DFT results

crystal	symmetry	case	theory	calculated lowest direct bandgap [eV]
Mg₂Ta₂O₇	C2/m	uniaxial ε_[100] = -1.5%, ε_⊥ = 0	mBJ	5.261